With r2SCAN + spin-orbit coupling, we obtain for monoclinic gallium(II) telluride a thermoelectric power of the undoped crystal at 600 K with density-of-states scattering of -289 μV K⁻¹ and a thermoelectric power of the undoped crystal at 900 K with density-of-states scattering of -41 μV K⁻¹.